DFT (r2SCAN) gives the (001) surface of Ru2PS3 (P21) a r2SCAN E_ads(H2O, molecular) of -0.78 eV.

DFT (r2SCAN) predicts that cubic Sr8O (Fm-3m) has a computed energy gap of 0.00 eV.

DFT (r2SCAN) predicts that the (001) surface of Ni2CrTh4N7 (Immm) has a r2SCAN E_ads(H2, molecular) of -0.07 eV.

DFT (r2SCAN) gives tetragonal LiBa2LuH4O2 (P4/mmm) a total magnetic moment per atom of 0.00 μ_B/atom.

r2SCAN+U gives rhombohedral LiLa2FeO6 (R-3) a theoretical density of 6.43 g/cm^3 and an E_compound − E_competing phases of -28 meV/atom.

DFT (r2SCAN) predicts that orthorhombic La3CBi (Pnma) has a ΔEf of -0.66 eV/atom.

r2SCAN+rVV10 predicts that hexagonal YGaO3 (11-20) (P63cm) has an ionization energy of 6.13 eV.

DD-RSH-CAM with spin-orbit coupling gives triclinic Rb2MgZn2Si2H10 (P-1) a computed energy by which the lowest direct gap exceeds the band gap with the DD-RSH-CAM functional of 0.21 eV.